DFT results

At the scalar-relativistic PBE0 level, the phosphorus–indium neutral-atom pair in isolation (classical trajectories on the repulsive branch of the lowest potential curve found, at the stated c.m. energy) (remark: not checked against measurements) shows a momentum transfer cross-section σ<sub>mt</sub> at a collision energy of 100 eV of 3.87 Å², a momentum transfer cross-section σ<sub>mt</sub> at a collision energy of 300 eV of 2.37 Å², a momentum transfer cross-section σ<sub>mt</sub> at a collision energy of 1000 eV of 1.25 Å² and a momentum transfer cross-section σ<sub>mt</sub> at a collision energy of 3000 eV of 0.600 Å². According to scalar-relativistic MP2, the phosphorus–sulfur neutral-atom pair in isolation (classical trajectories on the repulsive branch of the lowest potential curve found, at the stated c.m. energy) (remark: not checked against measurements) has a momentum transfer cross-section σ<sub>mt</sub> at a collision energy of 100 eV of 3.12 Å², a momentum transfer cross-section σ<sub>mt</sub> at a collision energy of 300 eV of 1.68 Å², a momentum transfer cross-section σ<sub>mt</sub> at a collision energy of 1000 eV of 0.749 Å² and a momentum transfer cross-section σ<sub>mt</sub> at a collision energy of 3000 eV of 0.312 Å². According to scalar-relativistic r2SCAN, the zinc–mercury neutral-atom pair in isolation (classical trajectories on the repulsive branch of the lowest potential curve found, at the stated c.m. energy) (remark: not checked against measurements) has a momentum transfer cross-section σ<sub>mt</sub> at a collision energy of 100 eV of 4.78 Å², a momentum transfer cross-section σ<sub>mt</sub> at a collision energy of 300 eV of 3.06 Å², a momentum transfer cross-section σ<sub>mt</sub> at a collision energy of 1000 eV of 1.71 Å² and a momentum transfer cross-section σ<sub>mt</sub> at a collision energy of 3000 eV of 0.956 Å². At the scalar-relativistic ωB97M-V level, the zirconium–thallium neutral-atom pair in isolation (classical trajectories on the repulsive branch of the lowest potential curve found, at the stated c.m. energy) (remark: not checked against measurements) shows a momentum transfer cross-section σ<sub>mt</sub> at a collision energy of 100 eV of 5.63 Å², a momentum transfer cross-section σ<sub>mt</sub> at a collision energy of 300 eV of 3.57 Å², a momentum transfer cross-section σ<sub>mt</sub> at a collision energy of 1000 eV of 2.05 Å² and a momentum transfer cross-section σ<sub>mt</sub> at a collision energy of 3000 eV of 1.13 Å².